According to DD-PBE0 on HSE06 geometries, palladium incorporated on the aluminum sublattice (Pd_Al) in AlN (aluminum nitride) (charge 0, spin 3/2, about C3v symmetry, nucleus: Pd with 4 N at 2.08 to 2.10 Å, part of the defect and with the most spin) (remark: transition-metal guests' couplings missed their lab check; the orbital term is left out, and may be large) has an axial ¹⁰⁵Pd hyperfine coupling b (A∥ = a + 2b) of 1.47 MHz.